rhombohedral ZrNb7 (R-3m) / r2SCAN / heat of formation: 0.05 eV per atom
pyrochlore Lu2Sn2O7 / r2SCAN / heat of formation: -2.79 eV per atom
Co3Se4 (C2/m), no spin / r2SCAN+rVV10 / heat of formation: -0.29 eV per atom [measured: Co0.75Se (alloy): formation enthalpy = -54.5 kJ/mol (298.15 K, recalculated from high-temperature measurements)]
cubic Fe3NiSi (P213) / r2SCAN / heat of formation: -0.25 eV per atom
cristobalite-type BPO4 (I-4) / r2SCAN+rVV10 / heat of formation: -2.52 eV per atom
CuPt-ordered Ga0.5Al0.5As / r2SCAN / heat of formation: -0.54 eV per atom
beta-HfMo2O8 (C2/c) / r2SCAN / heat of formation: -2.55 eV per atom
monoclinic CdAu2SiSeS3 (Cm) / HSE06 / heat of formation: -0.38 eV per atom